crystal & symmetry & system & functional & result \\
\hline
4H-carborundum & - & vanadium substitutional on Si next to antisite Si on the C sublattice, 4H polytype, charge +2, spin 1/2, on the hexagonal site of C and the hexagonal site of Si, about Cs symmetry, nucleus: Si with 3 C at 1.77 to 1.92 Å and 1 V at 2.17 Å, 2.17 Å from the atom with the most spin, mean of 3 alike & DD-PBE0 on HSE06 geometries & site spin magnetisation (Voronoi-cell integration) 0.002 electrons \\
monoclinic HfO2 & P21/c & Nb on Hf's site next to Zr on Hf's site, charge 0, spin 1/2, about C1 symmetry, nucleus: Hf with 7 O at 2.05 to 2.25 Å, 3.45 Å from the atom with the most spin & HSE06 & site spin magnetisation (Voronoi-cell integration) 0.004 electrons; d-projected spin magnetization within the atom's PAW sphere 0.003 electrons \\